Computed values

The etch step (*P)2(*PCl)GaCl → the surface without it + GaCl(g) (GaCl leaving; once the site has reacted with 1 Cl2) on clean (110) surface of GaP (1.25 nm² cell) was studied in HSE06-D3(BJ)//r2SCAN+rVV10 (remark: not checked against measurements; it's only for a move to another site), where its reaction energy with the products still adsorbed equals 1.99 eV.
Within rev-vdW-DF2, SiH3N(CH3)2* scission to SiH2N(CH3)2* + H* on Si-terminated PtSi (011) (axis convention b < a < c) precovered by 17.7 Pt nm⁻² (1.58 nm² cell) (remark: the saddle has no imaginary mode on a rigid slab) is found to have a Si-H separation at the saddle point for the dissociating bond of 1.56 Å, a net QTAIM charge on the adsorbate in the transition state of 0.28 e and a ZPE correction to the forward barrier of -0.01 eV.
Na migration by the interstitial mechanism in Ta2N (P-31m) was studied in r2SCAN, where its Bader charge on Na at the saddle point equals 0.66 e, its local magnetic moment on Na in the transition state equals 0 μ_B, its saddle-point relaxation volume equals 14.9 Å3, its minimum Na-Ta distance at the transition state equals 2.17 Å and its minimum Na-N distance at the transition state equals 2.34 Å.
Within HSE06 ΔSCF on r2SCAN+rVV10 geometries, a surface O atom (bonded to 3 Zr, and to Hf of the adsorbate; 0.3 Å below the adsorbate-free surface's top heavy atom) beside intact adsorbed HfI4 on pristine monoclinic ZrO2(-111) (coverage 0.75 per nm²) (remark: its lab check passed, but had no case like this) is found to have an E_B(O 1s) (adsorbate-free surface E_vac = 0, calibrated to one experimental line) of 535.26 eV and an O 1s core-level shift with respect to the substrate line of 0.08 eV.